When W3Mo2 (Fmmm, No. 69) (uniaxial [001] strain of -1.5%) is calculated with EAM (force field), the E(ε) − E(0) is 4.193 meV per atom and the uniaxial stress (+ tensile, − compressive) is -5.630 GPa. When D019 Ti3Al ((11-20)-plane biaxial strain: -1%) is calculated with r2SCAN+D3(BJ)-ATM, the E(ε) − E(0) is 2.310 meV per atom and the average in-plane stress (tensile positive) is -2.365 GPa. When Cr2B3 (Cmcm) (+3.6% shear strain between [100] and [001]) is calculated with PET-OMat-S (machine-learned potential), the E(ε) − E(0) is 6.425 meV per atom and the shearing stress (τ) is 7.260 GPa. When MgHg4S5 (P3m1) (-3% uniaxial strain along [1-100], other dimensions held) is calculated with MACE-MPA-0 (machine-learned potential), the E(ε) − E(0) is 5.207 meV per atom and the uniaxial stress (+ tensile, − compressive) is -2.122 GPa. We ran EAM (force field) on TaWMo3 (Cm, No. 8) ((001)-plane biaxial strain: -2.4%) and found that its E(ε) − E(0) is 26.08 meV per atom and its average in-plane stress (tensile positive) is -10.92 GPa. When hexagonal La2O2S (P-3m1) (+4.5% biaxial strain in the (0001) plane, other dimensions held) is calculated with optB86b-vdW, the E(ε) − E(0) is 52.16 meV per atom and the average in-plane stress (tensile positive) is 8.543 GPa. When LiSc2BiO6 (R3) (-1.5% biaxial strain in the (0001) plane) is calculated with r2SCAN+rVV10+SOC, the E(ε) − E(0) is 4.600 meV per atom and the average in-plane stress (tensile positive) is -4.235 GPa. When C7H8S (P21) (+3.6% biaxial strain in the (010) plane, other dimensions held) is calculated with r2SCAN+D3(BJ), the E(ε) − E(0) is 1.217 meV per atom and the average in-plane stress (tensile positive) is 0.434 GPa. We ran PET-MAD-S 1.6+D3(BJ) (machine-learned potential) on LaY3Hf4O14 (R-3m, No. 166) ((0001)-plane biaxial strain: -0.5%) and found that its E(ε) − E(0) is 0.760 meV per atom and its average in-plane stress (tensile positive) is -1.858 GPa. When CuCr2S4 (I41/amd, No. 141) ((001)-plane biaxial strain: -1%) is calculated with SevenNet-0 (machine-learned potential), the E(ε) − E(0) is 1.391 meV per atom and the average in-plane stress (tensile positive) is -1.312 GPa. We ran PET-OMat-S (machine-learned potential) on a 2D form of GaB3N2P2 (uniaxially strained in-plane by -2%, normal to a shortest lattice vector) and found that its E(ε) − E(0) is 5.110 meV per atom and its in-plane uniaxial stress (+ tensile, − compressive) is -4.069 N/m. We ran MACE-MPA-0 (machine-learned potential) on Y4In2O (P21/m, No. 11) ((001) in-plane biaxial strain of +2%, no out-of-plane cell relaxation) and found that its E(ε) − E(0) is 6.870 meV per atom and its average in-plane stress (tensile positive) is 2.008 GPa. When Cd2Zn4STe2Se3 (Cm, No. 8) ((001)-plane biaxial strain: -1%) is calculated with PET-MAD-S 1.6 (machine-learned potential), the E(ε) − E(0) is 1.717 meV per atom and the average in-plane stress (tensile positive) is -1.070 GPa. We ran PBEsol on Fe5Pt2PdNi2 (P4/mmm, No. 123) ((100)-plane biaxial strain: +2.4%) (remark: doubtful) and found that its E(ε) − E(0) is 18.20 meV per atom. When C4H4GaI3N2 (P-1, No. 2) ((001)-plane biaxial strain: -0.8%) is calculated with rVV10, the E(ε) − E(0) is 0.158 meV per atom and the average in-plane stress (tensile positive) is -0.163 GPa. We ran HISS on Sr5Ag (P4/mmm, No. 123) ((100) in-plane biaxial strain of +2%, no out-of-plane cell relaxation) (remark: doubtful) and found that its E(ε) − E(0) is 4.161 meV per atom. We ran MACE-MPA-0 (machine-learned potential) on AgCuPS4 (I-4, No. 82) ((001) in-plane biaxial strain of +1.5%, no out-of-plane cell relaxation) and found that its E(ε) − E(0) is 1.871 meV per atom and its average in-plane stress (tensile positive) is 0.895 GPa. When BaPbHf2O6 (Pmm2, No. 25) (shear strain of +6.75% between the [001] and [010] directions) is calculated with MACE-MPA-0 (machine-learned potential), the E(ε) − E(0) is 15.66 meV per atom and the shearing stress (τ) is 4.982 GPa. We ran PET-MAD-S 1.6 (machine-learned potential) on Pb4SnS3Se2 (I4/mmm) (+2% uniaxial strain along [110]) and found that its E(ε) − E(0) is 3.606 meV per atom and its uniaxial stress (+ tensile, − compressive) is 2.061 GPa. When GaAl3SbAs3 (P3m1, No. 156) ((0001)-plane biaxial strain: -1.2%) is calculated with GFN1-xTB (tight binding), the E(ε) − E(0) is 2.735 meV per atom and the average in-plane stress (tensile positive) is -1.618 GPa. We ran r2SCAN on SrCaMg4O6 (C2/m, No. 12) ((001)-plane biaxial strain: +1.5%) and found that its E(ε) − E(0) is 4.424 meV per atom and its average in-plane stress (tensile positive) is 4.159 GPa. When Cd2Zn3S2Te3 (R3m) (+2% biaxial strain in the (0001) plane) is calculated with PET-OMat-S+D3(BJ) (machine-learned potential), the E(ε) − E(0) is 6.240 meV per atom and the average in-plane stress (tensile positive) is 1.785 GPa. When Mn2Co21B6 (Fm-3m, No. 225) ((001)-plane biaxial strain: +1.5%) is calculated with PET-OMat-S (machine-learned potential), the E(ε) − E(0) is 4.859 meV per atom and the average in-plane stress (tensile positive) is 5.123 GPa. When C5H6N2O4 (P-1, No. 2) ((010)-plane biaxial strain: +3%) is calculated with r2SCAN+D3(BJ), the E(ε) − E(0) is 0.861 meV per atom and the average in-plane stress (tensile positive) is 0.505 GPa.